Simulation summary

formula	system	functional	remark	result
AlCl* → Al* + Cl* on Al/Rh-terminated RhAl(110) with 8.9 O/nm² preadsorbed	lateral cell area: 1.01 nm²	harmonic transition-state theory on optB88-vdW//rev-vdW-DF2	the same calculation in rev-vdW-DF2 missed its lab check on clean surfaces' barriers; the surface itself rearranges; the layer rearranges into a higher form than its reference, and a lower one may exist; the saddle has no imaginary mode on a rigid slab; may include a further rebuilding of the surface	log₁₀ of the forward rate constant k<sub>f</sub> (s⁻¹) at 200 °C -3.5; log₁₀ of the forward rate constant k<sub>f</sub> (s⁻¹) at 300 °C -0.8; log₁₀ of the forward rate constant k<sub>f</sub> (s⁻¹) at 400 °C 1.2
cubic In<sub>2</sub>O<sub>3</sub>	gallium–silicon defect pair (GaIn–SiIn), charge +1, on the In site with 6 O at 2.13 to 2.23 Å, atom: Si with 4 O at 1.67 to 1.70 Å, part of the defect	r²SCAN	-	ground-state q<sub>Bader</sub>(Si) 3.19 e